Computed values

Task: estimate the PET-OMat-S (machine-learned potential) result for the (101) surface of ZrNbN [P4/nmm] (9.1 Å film).
Answer: surface energy 2.16 J/m²

Task: estimate the SevenNet-0 (machine-learned potential) result for Mg8Si3GeO16 [Pm].
Answer: bulk modulus 113 GPa

Task: estimate the HSE06 result for S(C) in Ta3Al2C [P4_132, No. 213] (1 out of 4).
Answer: calculated gap between filled and empty levels 0.000 eV

Task: estimate the GGA-PBEsol result for Nb6WPd(100) surface [I4/mmm, No. 139] (d_slab = 4.6 Å).
Answer: density of states within about 0.2 eV of the Fermi level 1.333 states/eV per atom

Task: estimate the HSE06 result for CoAsTe(001) surface [P2_13, No. 198] (d_slab = 14.8 Å).
Answer: mean distance to the nearest neighbour 2.405 Å, distance between the film's outermost nuclei 13.49 Å and shortest distance between two atoms 2.277 Å

Q: What does GGA-PBEsol give for GaAlBAs3 [Pm, No. 6]?
A: The lattice constant a is 6.640 Å, the lattice constant b is 3.768 Å and the lattice constant c is 9.311 Å.

Task: estimate the r2SCAN+rVV10 result for Mo(W) (site 1 of 3) in NbW3Se6Te2 [Pm, No. 6] (1 out of 6).
Answer: density of states within about 0.4 eV of the Fermi level 0.270 states/eV per atom

Task: estimate the GGA-PBEsol result for the (11-20) surface of wurtzite GaP [P63mc] (7.7 Å film).
Answer: surface energy 0.77 J/m²
In the lab, GaP (F-43m) shows a surface energy of 0.94 J/m² ((110) face, fracture energy, fracture experiments).